Computed values

KRb3Ag2Sb2 (Pm) was studied in r2SCAN+D4 (remark: doubtful: it includes the strain energy of another functional's geometry), where its formation energy equals -0.45 eV per atom.
Within PBEsol, In4NP3 (Amm2) is found to have a formation energy of -0.04 eV per atom.
PNbO4 (I41/a) was studied in PBEsol, where its formation energy equals -2.01 eV per atom.
Within PBEsol, Ag2CaGe (R-3m) is found to have a formation energy of -0.22 eV per atom.
niobium hemicarbide (P-3m1) was studied in PBEsol, where its formation energy equals -0.55 eV per atom. Experiment gives Nb2C (Mo2C type, hexagonal, P63/mmc) a formation enthalpy of -190 kJ/mol (298 K).
Ga4Na (I4/mmm) was studied in PBEsol, where its formation energy equals -0.15 eV per atom.
NaK3SiCN4 (Cm) was studied in LDA (remark: doubtful: it includes the strain energy of another functional's geometry), where its formation energy equals -0.45 eV per atom.
Zr2CN (Pmmn) was studied in PBEsol, where its formation energy equals -1.48 eV per atom.
Si4CGe3 (P-4m2) was studied in HSE06, where its formation energy equals 0.27 eV per atom.
Ga2Cu2SeSTe2 (C2) was studied in AM05, where its formation energy equals -0.34 eV per atom.
Within rev-vdW-DF2, CuPdRhSc (Pmmm) (remark: doubtful: it includes the strain energy of another functional's geometry) is found to have a formation energy of -0.66 eV per atom.
Ag5CdSr (I-4m2) was studied in PBEsol, where its formation energy equals -0.17 eV per atom.